Computed values

Task: estimate the HSE06 result for C on O's site next to a vacancy of O in monoclinic HfO2 [P21/c] (on the O site with 3 Hf neighbours at a mean 2.08 Å and the O site with 3 Hf neighbours at a mean 2.08 Å, net spin 1 μB at charge +3 and 0 μB at charge +2, in a metastable form at charge +2) (remark: it has rearranged away from the named sites; one charge is never the lowest (negative U); the host also self-traps holes; such energies were too low in their lab check).
Answer: vertical emission energy if radiative (hole capture at charge +2) 1.58 eV and vertical photoionization energy (hole release from charge +3) 3.96 eV

Task: estimate the DD-r2SCAN result for the V$_{Al}$-Ga$_{Al}$ complex in wurtzite aluminum nitride [P6$_3$mc] (total magnetic moment 1 μB for q = -2 and 0 μB for q = -3, metastable configuration at q = -2) (remark: such values missed their lab check).
Answer: vertical emission energy if radiative (electron capture at charge -2) 2.38 eV, vertical photoionization energy (electron release from charge -3) 4.03 eV, vertical emission energy if radiative (hole capture at charge -3) 2.62 eV and vertical photoionization energy (hole release from charge -2) 4.27 eV

Q: What does HISS give for Bi on Si's site next to Te on Si's site in diamond cubic Si [Fd-3m] (net spin 1 μB at charge +2 and 0 μB at charge +1) (remark: one charge is never the lowest (negative U); it has rearranged away from the named sites; the pair isn't bound at some charges; such values missed their lab check)?
A: The vertical emission energy if radiative (electron capture at charge +2) is 0.62 eV and the vertical photoionization energy (hole release from charge +2) is 0.80 eV.

Q: What does r²SCAN give for the C$_{Si}$-C$_{Si}$ complex in β-silicon nitride (total magnetic moment 1 μB for q = -1 and 0 μB for q = -2, metastable configuration at q = -1) (remark: one charge is never the lowest (negative U); such energies were too low in their lab check)?
A: The vertical emission energy if radiative (electron capture at charge -1) is 3.43 eV and the vertical photoionization energy (hole release from charge -1) is 1.56 eV.

Task: estimate the HISS result for the C$_{i}$-Cl$_{C}$ complex in 4H-silicon carbide (h configuration on the C sublattice, M(q = +1) = 0 μ_B, M(q = 0) = 1 μ_B, with the q = +1 state metastable) (remark: it has rearranged away from the named sites; such values missed their lab check).
Answer: vertical emission energy if radiative (electron capture at charge +1) 0.41 eV, vertical photoionization energy (electron release from charge 0) 1.54 eV, vertical emission energy if radiative (hole capture at charge 0) 2.14 eV and vertical photoionization energy (hole release from charge +1) 3.27 eV